Sn₃ZnSr in #107
functional: HSE06
remark: doubtful: it includes the strain energy of another functional's geometry
ΔEf: -0.27 eV/atom

InSc₂Y₂N₅ in #71
functional: PBEsol
transverse sound velocity vt of the polycrystalline aggregate: 4.577 km s⁻¹
Debye temperature from elastic constants: 645.5 K